First-principles data

La2MgIr2 in C2/c, 193Ir Mössbauer spectrum by DFT-r2SCAN => quadrupole splitting (Ir) -5.26 mm/s, field gradient Vzz (Ir) -32.4 ×10²¹ V/m², field gradient's asymmetry (Ir) 0.57
AuCu9Pd2 in P4/mmm, 197Au Mössbauer effect by DFT-r2SCAN => quadrupole splitting (Au) -0.15 mm/s
Ir4Ti3Sc in P4/mmm, 193Ir Mössbauer effect by DFT-r2SCAN => quadrupole splitting (Ir) 1.03 mm/s, field gradient Vzz (Ir) 6.11 ×10²¹ V/m², field gradient's asymmetry (Ir) 0.78
Au2CuMg8 in C2/m, 197Au Mössbauer effect by DFT-r2SCAN => quadrupole splitting (Au) -0.95 mm/s, field gradient Vzz (Au) -8.06 ×10²¹ V/m², field gradient's asymmetry (Au) 0.86
IrFeKP2 in I-4m2, 193Ir Mössbauer effect by DFT-r2SCAN => quadrupole splitting (Ir) 2.86 mm/s, field gradient Vzz (Ir) 18.6 ×10²¹ V/m², field gradient's asymmetry (Ir) 0.02
Ir2SmB2 in Fddd, 193Ir Mössbauer effect by DFT-r2SCAN => quadrupole splitting (Ir) 3.50 mm/s, field gradient Vzz (Ir) 22.4 ×10²¹ V/m², field gradient's asymmetry (Ir) 0.29
Ti3Nb3Ir2 in R32, 193Ir Mössbauer spectrum by DFT-r2SCAN => quadrupole splitting (Ir) -0.18 mm/s, field gradient Vzz (Ir) -1.15 ×10²¹ V/m², field gradient's asymmetry (Ir) 0.00
Au2CoLa4 in C2/m, 197Au Mössbauer effect by DFT-r2SCAN => quadrupole splitting (Au) 1.33 mm/s, field gradient Vzz (Au) 12.1 ×10²¹ V/m², field gradient's asymmetry (Au) 0.48